At the transition-state theory on optB88-vdW//r2SCAN+rVV10 level, the reaction [C4H9S]* + Y(MeCp)3 → MeCp* + [C4H9S]Y(MeCp)2 (Y(MeCp)3 = tris(methylcyclopentadienyl)yttrium) at a full inhibitor layer of butanethiol (bound by BuSH + OH* → C4H9S* + H2O; 3.3 per nm²) on a-HfO2 with a surface OH coverage of 6.7 per nm² (at a gas pressure of 10 Pa, in a 1.19 nm² simulation cell) (remark: not checked against measurements; crowded by its periodic images; from a constrained structure, not a true saddle; in the adsorbed product the ligand only bridges to the surface; one patch of a glass that a learned potential made; with estimated vibrations) shows a log10 of net reaction events per site per second at 150 °C, disregarding competing reactions of -8.8, a log10 of net reaction events per site per second at 250 °C, disregarding competing reactions of -6.1 and a log10 of net reaction events per site per second at 350 °C, disregarding competing reactions of -4.7.

According to transition-state theory on r2SCAN+rVV10, the reaction [C8H17O3P]H* + MoCl5 → [C8H17O3P]MoCl4* + HCl at a full inhibitor layer of octylphosphonic acid (bound by OctPO3H2 → PC8H18O3* + ½ H2; 5.9 per nm²), less one molecule per cell, on clean (110) facet of Mo (at a gas pressure of 10 Pa, in a 1.54 nm² simulation cell) (remark: not checked against measurements; a higher saddle may lie on the way; each molecule is taken to wait as the bound ion; from a constrained structure, not a true saddle; the adsorbed precursor is ionized, so this holds only at about one per cell; the reference layer relaxed to a lower form; with estimated vibrations) has a log10 of net reaction events per site per second at 250 °C, disregarding competing reactions of 0.4, a log10 of net reaction events per site per second at 400 °C, disregarding competing reactions of 1.7 and a log10 of net reaction events per site per second at 550 °C, disregarding competing reactions of 1.5.

At the transition-state theory on rev-vdW-DF2//r2SCAN+rVV10 level, the reaction [C6H6N]* + HfCpCl3 → Cl* + [C6H6N]Hf(C5H5)Cl2* (HfCpCl3 = trichloro(cyclopentadienyl)hafnium) at a full inhibitor layer of aniline (bound by aniline → C6H6N* + ½ H2; 2.7 per nm²) on bare W(110) (1.48 nm² cell, gas at 10 Pa) (remark: not checked against measurements; an unconfirmed saddle; the product can fall back, so it assumes a further step that takes 1 s; with estimated vibrations) shows a log10 of net reaction events per site per second at 150 °C, disregarding competing reactions of -7.2, a log10 of net reaction events per site per second at 250 °C, disregarding competing reactions of -8.6 and a log10 of net reaction events per site per second at 350 °C, disregarding competing reactions of -9.6.

According to transition-state theory on r2SCAN+rVV10, the reaction MoH2(C5H5)* + H2 → MoH3(C5H5)* + H* (with that H on an atom that held the fragment) on amorphous WO3 with 4.1 OH per nm² (a model of tungsten's native oxide), carrying the product of O-H* + MoCp2H2 → O-MoH2(C5H5)* + CpH (at a gas pressure of 10 Pa, in a 1.46 nm² simulation cell) (remark: not checked against measurements; a higher saddle may lie on the way; an unconfirmed saddle; its electronic state is in doubt; one patch of a glass that a learned potential made; the product can fall back, so it assumes a further step that takes 1 s) has a log10 of net reaction events per site per second at 150 °C, disregarding competing reactions of -7.4, a log10 of net reaction events per site per second at 250 °C, disregarding competing reactions of -8.0, a log10 of net reaction events per site per second at 350 °C, disregarding competing reactions of -8.4 and a log10 of net reaction events per site per second at 450 °C, disregarding competing reactions of -8.7.

At the transition-state theory on rev-vdW-DF2//r2SCAN+rVV10 level, the reaction O-H* + TiBr4 → O-TiBr3* + HBr at a full inhibitor layer of (dimethylamino)trimethylsilane (bound by SiMe3(NMe2) + H* → SiC3H9* + C2H7N; 2.8 per nm²) on a-SiO2 with a surface OH coverage of 4.1 per nm² (at a gas pressure of 10 Pa, in a 1.45 nm² simulation cell) (remark: not checked against measurements; one patch of a glass that a learned potential made; the slab has a lower form; with estimated vibrations) shows a log10 of net reaction events per site per second at 250 °C, disregarding competing reactions of -18.7, a log10 of net reaction events per site per second at 400 °C, disregarding competing reactions of -14.8 and a log10 of net reaction events per site per second at 550 °C, disregarding competing reactions of -12.2.

At the transition-state theory on r2SCAN+rVV10 level, the reaction Si-H* + RuCp2 → Si-Ru(C5H5)* + CpH (with further changes of bonds; RuCp2 = bis(cyclopentadienyl)ruthenium) on Si0.5Ge0.5(100)-(2×1):H (1 H per dimer atom) (at a gas pressure of 10 Pa, in a 1.22 nm² simulation cell) (remark: this method missed its lab check on sticking probabilities; one random arrangement of the alloy; other bonds change too) shows a log10 of net reaction events per site per second at 150 °C, disregarding competing reactions of -14.1, a log10 of net reaction events per site per second at 250 °C, disregarding competing reactions of -11.3, a log10 of net reaction events per site per second at 350 °C, disregarding competing reactions of -9.4 and a log10 of net reaction events per site per second at 450 °C, disregarding competing reactions of -8.0.

At the transition-state theory on optB88-vdW//r2SCAN+rVV10 level, the reaction N-[C6H12BO2]* + Ru(EtCp)2 → N-Ru(EtCp)* + [C6H12BO2]EtCp (Ru(EtCp)2 = bis(ethylcyclopentadienyl)ruthenium) at a full inhibitor layer of pinacolborane (bound by HBpin + H* → BC6H12O2* + H2; 1.7 per nm²) on a-Si3N4 slab terminated by NH2 (4.3 nm⁻²) and NH (4.3 nm⁻²) (at a gas pressure of 10 Pa, in a 1.16 nm² simulation cell) (remark: not checked against measurements; from a constrained structure, not a true saddle; its edge-sharing tetrahedra may be unusually reactive; one patch of a glass that a learned potential made; the final products' energy is unknown; the slab has a lower form; with estimated vibrations) shows a log10 of net reaction events per site per second at 150 °C, disregarding competing reactions of -62.3, a log10 of net reaction events per site per second at 250 °C, disregarding competing reactions of -50.7 and a log10 of net reaction events per site per second at 350 °C, disregarding competing reactions of -42.8.

At the transition-state theory on optB88-vdW//r2SCAN+rVV10 level, the reaction [C2H5S2]* + Ru(tmm)(CO)3 → [C2H5S2]Ru(tmm)(CO)2* + CO (Ru(tmm)(CO)3 = tricarbonyl(trimethylenemethane)ruthenium) at a full inhibitor layer of 1,2-ethanedithiol (bound by ethanedithiol → C2H5S2* + ½ H2; 3.4 per nm²) on bare TiN(100) (1.78 nm² cell, gas at 10 Pa) (remark: not checked against measurements; an unconfirmed saddle; its electronic state is in doubt; the reference layer relaxed to a lower form; with estimated vibrations) shows a log10 of net reaction events per site per second at 150 °C, disregarding competing reactions of -13.6, a log10 of net reaction events per site per second at 250 °C, disregarding competing reactions of -11.5 and a log10 of net reaction events per site per second at 350 °C, disregarding competing reactions of -10.0.

According to transition-state theory on rev-vdW-DF2//r2SCAN+rVV10, the reaction Hf(NMe2)4 → C8H23HfN4* + H* (by C-H scission; Hf(NMe2)4 = tetrakis(dimethylamido)hafnium) at a full inhibitor layer of benzenethiol (bound by PhSH → C6H5S* + ½ H2; 1.9 per nm²), less one molecule per cell, on bare Ru(0001) (1.57 nm² cell, gas at 10 Pa) (remark: not checked against measurements; assumes that the H is carried off; with estimated vibrations) has a log10 of net reaction events per site per second at 150 °C, disregarding competing reactions of 4.1, a log10 of net reaction events per site per second at 250 °C, disregarding competing reactions of 4.1 and a log10 of net reaction events per site per second at 350 °C, disregarding competing reactions of 4.0.

According to transition-state theory on rev-vdW-DF2//r2SCAN+rVV10, the reaction Zr(NMe2)4 → C8H23N4Zr* + H* (by C-H scission; Zr(NMe2)4 = tetrakis(dimethylamido)zirconium) on disordered RuO2 layer on Ru(0001), with 3.8 OH per nm² (a model of ruthenium's native oxide) (1.57 nm² cell, gas at 10 Pa) (remark: this method missed its lab check on sticking probabilities; includes a change of the surface's moments; includes a rearrangement of the surface; its electronic state is in doubt; one patch of a glass that a learned potential made; the product can fall back, so it assumes a further step that takes 1 s; with estimated vibrations) has a log10 of net reaction events per site per second at 150 °C, disregarding competing reactions of -4.4, a log10 of net reaction events per site per second at 250 °C, disregarding competing reactions of -1.2, a log10 of net reaction events per site per second at 350 °C, disregarding competing reactions of -0.4 and a log10 of net reaction events per site per second at 450 °C, disregarding competing reactions of -0.4.

At the transition-state theory on rev-vdW-DF2//r2SCAN+rVV10 level, the reaction RuO4 → RuO3* + O* (with further changes of bonds) on clean CoSi2(111) terminated by a Si-Co-Si trilayer (at a gas pressure of 10 Pa, in a 1.10 nm² simulation cell) (remark: this method missed its lab check on sticking probabilities; a higher saddle may lie on the way; a structure isn't fully relaxed; other bonds change too) shows a log10 of net reaction events per site per second at 150 °C, disregarding competing reactions of 4.3, a log10 of net reaction events per site per second at 250 °C, disregarding competing reactions of 4.3, a log10 of net reaction events per site per second at 350 °C, disregarding competing reactions of 4.2 and a log10 of net reaction events per site per second at 450 °C, disregarding competing reactions of 4.2.

At the transition-state theory on optB88-vdW//r2SCAN+rVV10 level, the reaction [C4H9S]* + Hf(NMe2)4 → NMe2* + [C4H9S]Hf(NMe2)3 (Hf(NMe2)4 = tetrakis(dimethylamido)hafnium) at a full inhibitor layer of butanethiol (bound by BuSH → C4H9S* + ½ H2; 5.9 per nm²), less one molecule per cell, on bare Cu(100) (1.01 nm² cell, gas at 10 Pa) (remark: not checked against measurements; a surface atom is drawn up, over an unknown barrier; an inhibitor lifts off the surface, over an unknown barrier; from a constrained structure, not a true saddle; the final products' energy is unknown; the reference layer relaxed to a lower form; with estimated vibrations) shows a log10 of net reaction events per site per second at 150 °C, disregarding competing reactions of -23.1, a log10 of net reaction events per site per second at 250 °C, disregarding competing reactions of -19.7 and a log10 of net reaction events per site per second at 350 °C, disregarding competing reactions of -17.4.